DFT results

ωB97M-V/SMD//B3LYP-D4 with no outer waters predicts that [AlF6]³⁻ dissolved in water (octahedral, S = 0) has a WBI(Al–F) of 0.41.